Relaxed structures from a DFT study of the reaction BH3(g) + Cl* → BH2* + HCl(g) (exchange with a surface group; the two bonds swap partners) at a surface Ge atom on Cl-covered Ge(111)

They can include metastable forms and reference structures, such as a clean host or a free molecule. Learned potentials proposed many of the starting structures, and made any amorphous part.

A slab (BCl9Ge72H12), relaxed in r2SCAN+rVV10 with the first 27 atoms held:
94
Lattice="12.0007 0 0 -6.0004 10.3929 0 0 0 30" pbc="T T F"
H 0 0 6
H 4 0 6
H 8.001 0 6
H -2 3.464 6
H 2 3.464 6
H 6 3.464 6
H -4 6.929 6
H 0 6.929 6
H 4 6.929 6
Ge 0 0 7.54
Ge 4 0 7.54
Ge 8.001 0 7.54
Ge -2 3.464 7.54
Ge 2 3.464 7.54
Ge 6 3.464 7.54
Ge -4 6.929 7.54
Ge 0 6.929 7.54
Ge 4 6.929 7.54
Ge 0 2.309 8.357
Ge 4 2.309 8.357
Ge 8.001 2.309 8.357
Ge -2 5.774 8.357
Ge 2 5.774 8.357
Ge 6 5.774 8.357
Ge -4 9.238 8.357
Ge 0 9.238 8.357
Ge 4 9.238 8.357
Ge 0.003 2.31 10.797
Ge 4.002 2.307 10.793
Ge 8.003 2.307 10.792
Ge -1.991 5.768 10.799
Ge 2.001 5.771 10.797
Ge 5.999 5.765 10.796
Ge -3.993 9.244 10.794
Ge 0.002 9.238 10.791
Ge 3.998 9.24 10.794
Ge 2.006 1.162 11.623
Ge 6.005 1.152 11.609
Ge 10.003 1.157 11.613
Ge 0.011 4.612 11.633
Ge 3.996 4.609 11.621
Ge 8.007 4.615 11.609
Ge -1.994 8.08 11.607
Ge 1.999 8.081 11.61
Ge 6.007 8.081 11.581
Ge 6.012 8.078 14.013
Ge 6.007 1.15 14.054
Ge 2.008 1.166 14.076
Ge 10.005 1.158 14.06
Ge 0.022 4.604 14.09
Ge 3.989 4.597 14.074
Ge 8.012 4.613 14.054
Ge -1.993 8.078 14.052
Ge 1.997 8.082 14.057
Ge 4.017 6.926 14.822
Ge 6.007 10.376 14.844
Ge -1.99 3.465 14.901
Ge 6.011 3.459 14.87
Ge -3.999 6.927 14.853
Ge 0.002 6.92 14.892
Ge -1.991 10.386 14.874
Ge 2.007 10.391 14.882
Ge 2.008 3.454 14.99
Ge 8.013 0.004 17.335
Ge 6.017 3.462 17.315
Ge -3.991 6.934 17.295
Ge -0.008 6.936 17.349
Ge 4.051 6.956 17.252
Ge -5.984 10.389 17.279
Ge -1.989 10.388 17.321
Ge -1.991 3.469 17.358
Ge 2.008 3.453 17.499
Ge 2.053 5.838 18.037
Ge -0.032 2.259 18.149
Ge 4.055 2.285 18.144
Ge 8.009 2.312 18.12
Ge -2.017 5.784 18.128
Ge 6.017 5.774 18.077
Ge -3.994 9.238 18.088
Ge 0.013 9.245 18.116
Ge 4.025 9.24 18.078
H 0.216 4.607 19.718
Cl -0.321 1.818 20.24
Cl 5.96 5.77 20.231
Cl 2.206 6.146 20.238
Cl 3.999 9.125 20.23
Cl -4.003 9.249 20.241
Cl 4.252 2.156 20.284
Cl 7.989 2.314 20.273
Cl -2.256 5.907 20.263
Cl 0.01 9.214 20.27
H 1.875 3.605 20.353
B 1.045 4.436 20.581
H 0.676 4.592 21.703

A slab (BCl9Ge72H12), relaxed in r2SCAN+rVV10 with the first 27 atoms held:
94
Lattice="12.0007 0 0 -6.0004 10.3929 0 0 0 30" pbc="T T F"
H 0 0 6
H 4 0 6
H 8.001 0 6
H -2 3.464 6
H 2 3.464 6
H 6 3.464 6
H -4 6.929 6
H 0 6.929 6
H 4 6.929 6
Ge 0 0 7.54
Ge 4 0 7.54
Ge 8.001 0 7.54
Ge -2 3.464 7.54
Ge 2 3.464 7.54
Ge 6 3.464 7.54
Ge -4 6.929 7.54
Ge 0 6.929 7.54
Ge 4 6.929 7.54
Ge 0 2.309 8.357
Ge 4 2.309 8.357
Ge 8.001 2.309 8.357
Ge -2 5.774 8.357
Ge 2 5.774 8.357
Ge 6 5.774 8.357
Ge -4 9.238 8.357
Ge 0 9.238 8.357
Ge 4 9.238 8.357
Ge 0.002 2.31 10.796
Ge 4.003 2.308 10.791
Ge 8.003 2.307 10.792
Ge -1.996 5.771 10.796
Ge 1.997 5.769 10.798
Ge 6.007 5.765 10.795
Ge -3.994 9.24 10.793
Ge 0.003 9.238 10.79
Ge 3.998 9.244 10.794
Ge 2.006 1.157 11.612
Ge 6.004 1.153 11.608
Ge 10.003 1.163 11.622
Ge -0.002 4.613 11.631
Ge 4.002 4.615 11.609
Ge 8.014 4.609 11.62
Ge -1.991 8.082 11.609
Ge 2.002 8.08 11.607
Ge 6.002 8.081 11.581
Ge 6.001 8.081 14.011
Ge 2.009 1.158 14.059
Ge 6.006 1.151 14.053
Ge 10.005 1.167 14.074
Ge -0.007 4.605 14.088
Ge 4.003 4.613 14.053
Ge 8.024 4.598 14.071
Ge -1.984 8.083 14.055
Ge 2.006 8.079 14.05
Ge 7.999 6.928 14.819
Ge -5.992 10.378 14.842
Ge 2.007 3.465 14.9
Ge 6.007 3.46 14.869
Ge 0.015 6.921 14.89
Ge 4.016 6.928 14.851
Ge -1.991 10.391 14.88
Ge 2.007 10.387 14.871
Ge -1.99 3.455 14.986
Ge 7.965 6.955 17.248
Ge 4.008 0.002 17.332
Ge 6.006 3.461 17.313
Ge 0.025 6.934 17.347
Ge 4.006 6.933 17.293
Ge 2.009 10.389 17.317
Ge 6.002 10.387 17.277
Ge 2.012 3.467 17.357
Ge -1.985 3.452 17.492
Ge -2.035 5.837 18.031
Ge 0.056 2.256 18.148
Ge 4.016 2.309 18.117
Ge 7.972 2.286 18.143
Ge 2.037 5.782 18.127
Ge 6.004 5.773 18.074
Ge -4.003 9.24 18.074
Ge 0.011 9.243 18.113
Ge 4.015 9.236 18.085
H -0.199 4.611 19.708
Cl 0.352 1.823 20.24
Cl 6.068 5.77 20.228
Cl -2.185 6.155 20.23
Cl -3.975 9.132 20.227
Cl 4.031 9.251 20.238
Cl 7.787 2.156 20.283
Cl 4.049 2.309 20.27
Cl 2.289 5.903 20.261
Cl 0.025 9.213 20.267
H -1.848 3.617 20.378
B -1.017 4.451 20.584
H -0.633 4.63 21.699

A slab (BCl8Ge72H11), relaxed in r2SCAN+rVV10 with the first 27 atoms held:
92
Lattice="12.0007 0 0 -6.0004 10.3929 0 0 0 30" pbc="T T F"
H 0 0 6
H 4 0 6
H 8.001 0 6
H -2 3.464 6
H 2 3.464 6
H 6 3.464 6
H -4 6.929 6
H 0 6.929 6
H 4 6.929 6
Ge 0 0 7.54
Ge 4 0 7.54
Ge 8.001 0 7.54
Ge -2 3.464 7.54
Ge 2 3.464 7.54
Ge 6 3.464 7.54
Ge -4 6.929 7.54
Ge 0 6.929 7.54
Ge 4 6.929 7.54
Ge 0 2.309 8.357
Ge 4 2.309 8.357
Ge 8.001 2.309 8.357
Ge -2 5.774 8.357
Ge 2 5.774 8.357
Ge 6 5.774 8.357
Ge -4 9.238 8.357
Ge 0 9.238 8.357
Ge 4 9.238 8.357
Ge 0.001 2.31 10.787
Ge 3.998 2.309 10.796
Ge 8.004 2.308 10.796
Ge -2 5.775 10.792
Ge 2.005 5.775 10.792
Ge 6.001 5.767 10.796
Ge -4.013 9.236 10.796
Ge 0.002 9.238 10.798
Ge 4.019 9.236 10.794
Ge 1.996 1.154 11.61
Ge 6.003 1.156 11.61
Ge 10.009 1.153 11.608
Ge 0.004 4.616 11.595
Ge 4.001 4.617 11.62
Ge 8.005 4.619 11.617
Ge -2.011 8.087 11.599
Ge 2.021 8.089 11.595
Ge 6.005 8.062 11.647
Ge 0.012 4.619 14.033
Ge -2.013 8.093 14.041
Ge 2.041 8.095 14.032
Ge 10.016 1.148 14.053
Ge 1.989 1.158 14.055
Ge 6.005 1.158 14.056
Ge 3.994 4.615 14.069
Ge 8.009 4.614 14.068
Ge 5.999 8.041 14.115
Ge 0.018 6.954 14.761
Ge 3.994 0.009 14.859
Ge 8.013 0.007 14.871
Ge -1.981 3.461 14.865
Ge 1.995 3.462 14.892
Ge 6.003 3.466 14.883
Ge -3.966 6.906 14.941
Ge 6.007 10.365 14.878
Ge 3.981 6.901 14.957
Ge 0.119 6.974 17.166
Ge 3.992 0.031 17.302
Ge 8.019 0.024 17.322
Ge -1.96 3.441 17.318
Ge 1.977 3.538 17.34
Ge 5.997 3.474 17.334
Ge 5.998 10.346 17.323
Ge -3.957 6.906 17.433
Ge 3.899 6.872 17.437
Ge -1.816 5.783 17.985
Ge -0.002 9.264 18.029
Ge 0.034 2.26 18.085
Ge 3.972 2.342 18.085
Ge 8.013 2.337 18.097
Ge 5.984 5.776 18.144
Ge -3.975 9.24 18.12
Ge 3.986 9.211 18.118
Ge 1.877 5.77 18.338
Cl -0.021 2.143 20.242
Cl 3.962 2.355 20.247
Cl -1.002 5.7 20.156
Cl -0.052 9.313 20.19
Cl 8.052 2.374 20.256
Cl 5.998 5.728 20.307
B 1.118 5.777 20.302
Cl -3.959 9.238 20.279
Cl 3.96 9.22 20.279
H 1.268 6.829 20.833
H 1.31 4.743 20.855
